At the r²SCAN+rVV10//rev-vdW-DF2 level, the reaction CHCHC* → CHC* + CH* on Si-terminated PtSi(011) (axes b < a < c) (remark: the same calculation in rev-vdW-DF2 missed its lab check) shows an activation energy from the adsorbed reactant of 1.98 eV.
According to RPBE, the W adatom on Si-terminated W5Si3-type W5Si3(110) (unreconstructed) (remark: the same calculation in r2SCAN missed its lab check on pure metals' adatoms; its lowest form is W on Si's site plus Si adatom; a lower path may exist; uses lower magnetic states in which it wasn't relaxed; another, rearranged cut of this plane is lower) has a migration barrier along [001] of 1.45 eV, an activation energy Q for [001] diffusion, formation plus migration, at exact stoichiometry and 300 °C of 2.42 eV, a height of the saddle point above the unreconstructed defect for motion along [001] of 0.71 eV, a migration barrier across [001] of 1.45 eV, a diffusion activation energy normal to [001], including the defect formation energy, for the stoichiometric crystal at 300 °C of 2.42 eV and an E‡ for migration at right angles to [001], relative to the unreconstructed defect configuration of 0.71 eV.
At the HSE06 (partly with r²SCAN force constants) + T-matrix and Boltzmann transport level, an O interstitial defect (O_i) in wurtzite AlN (with 1 × 10²⁰ cm⁻³ of charge-neutral defects) (remark: the same calculation in r2SCAN missed its lab check) shows an average rate of phonon scattering by defects at 2 THz of 0.49 ns⁻¹, an average rate of phonon scattering by defects at 3 THz of 3.0 ns⁻¹, an average rate of phonon scattering by defects at 4 THz of 16 ns⁻¹, an average rate of phonon scattering by defects at 6 THz of 120 ns⁻¹, an average rate of phonon scattering by defects at 8 THz of 93 ns⁻¹ and an average rate of phonon scattering by defects at 12 THz of 53 ns⁻¹.
At the scalar-relativistic r²SCAN level, an isolated pair of neutral Rb and La atoms (lowest electronic state found, positive if the La end is positive) shows an electric dipole moment μ(r = 1.4 Å) of 0.09 D, an electric dipole moment μ(r = 1.5 Å) of -0.38 D, an electric dipole moment μ(r = 1.6 Å) of 0.23 D, an electric dipole moment μ(r = 1.8 Å) of -0.20 D, an electric dipole moment μ(r = 2 Å) of -1.04 D and an electric dipole moment μ(r = 2.2 Å) of -2.31 D.
According to DFT (r2SCAN), an In atom (bonded to 6 O; 3.80 Å from the defect) at interstitial H (charge +1; as a hydroxyl; nearest metals In at 2.4 Å, In at 2.6 Å, In at 2.7 Å, In at 2.7 Å and Ga at 2.9 Å) in a-InGaO (In:Ga = 2:1) (remark: not checked against measurements; a learned potential made the glass; without the cell's charged background, about 0.2 eV higher per unit of positive charge; with the core hole its sign may differ) has an initial-state contribution to the In 1s binding energy shift from the average over In atoms in the defect-free film of 0.13 eV and a change in the atom's initial-state In 1s binding energy on introducing the defect of 0.07 eV.
According to optB88-vdW//rev-vdW-DF2, an adlayer of dmpd on Ru(10-15) (1.69 nm² cell, dmpd: 2,4-dimethylpentadienyl) (remark: not checked against measurements; a forced packing, past saturation) has a mean formation energy per adsorbate at 3.0 per nm², against CH4(g) and H2(g) of 5.01 eV.
According to DD-r²SCAN, a Re dopant on a Ga site (ReGa) in InGaZnO4 (P2/m, no. 10) (cation-ordered structure, total magnetic moment 0 μB for q = +4 and 1 μB for q = +3) (remark: an unsure charge correction; such values missed their lab check) has a vertical emission energy for radiative capture of an electron by the defect in charge state +4 of 1.93 eV, a vertical photoionisation energy for electron release from charge state +3 of 4.05 eV and a Franck-Condon photoionization energy for hole release from charge +4 of 2.15 eV.
At the r²SCAN on r²SCAN+rVV10 geometries level, a surface W atom (bonded to 10 W, and to N of the adsorbate; 0.1 Å above the adsorbate-free surface's top heavy atom) beside reacted SiMe3(NHSiMe3) (split into C5H16NSi2 (on W) and CH3 (on W)) on bare W(110) slab (coverage = 0.88/nm2) (remark: other products may be lower) shows a W Bader charge (ground state) of 0.26 e and a Bader charge of W with the core hole (hole charge included) of -0.34 e.
According to RPBE//rev-vdW-DF2, the reaction Co(iPr-dad)2(g) + AlI3(g) + 2 H2(g) → CoAl(s) + 4 C2H4(g) + 4 HCN(g) + 3/2 I2(g) + 4 CH4(g) (iPr-dad: 1,4-diisopropyl-1,4-diazabutadiene) (remark: this method missed its lab check, putting depositions too far uphill) has a ΔE_elec of reaction of 4.55 eV, a Gibbs free energy of reaction at 200 °C and 1 bar partial pressure of each gas of -3.33 eV, a Gibbs free energy of reaction at 300 °C and 1 bar partial pressure of each gas of -4.84 eV and a Gibbs free energy of reaction at 400 °C and 1 bar partial pressure of each gas of -6.33 eV.
At the ωB97M-V/SMD//B3LYP-D4 level, the wet-etch reaction in which HF in water breaks the Si-Si bond of silicon modeled as a Si(SiH3)3-SiH3 cluster (with 3 extra explicit water molecules and 1 M etchant, via an associative route) (remark: this method missed its lab check) shows a free energy of activation ΔG_act (25 °C, max. rise from reactants or any prior minimum) of 142.1 kJ/mol, a common logarithm of the transition-state theory (TST) rate per bond per second in 1 molar etchant at 25 °C of -12.1 and a base-10 logarithm of the second-order rate constant per bond in L/(mol·s) from the Eyring equation at 25 °C and infinite dilution of -12.1.
At the DFT (r2SCAN) level, an O atom (bonded to 4 In at 2.07 to 2.31 Å) in glassy In2O3 (non-defective cell, melt-quench realization 2) (remark: such values missed their lab check; a learned potential made the glass) shows a ¹⁷O C_Q of -2.84 MHz and an EFG asymmetry parameter η of 0.82.
According to r²SCAN+rVV10, the reaction Al* + 3 F* + Sn(acac)2(g) → Al vacancy + AlF2(acac)(g) + SnF(acac)(g) at a top Al atom (originally bonded to 2 O and 2 F) on amorphous Al2O3 with 7.2×10¹⁴ F atoms/cm² (1.11 nm² surface cell) (remark: this method missed its lab check on which materials etch; one patch of a glass that a learned potential made; the surface is metastable, as it has a lower form) has a net reaction energy per atom removed of 1.90 eV.